Computed values

Compound  Symmetry  Method  Computed energy gap [eV]
V5Cr3  R32  DFT-HSE06  0.00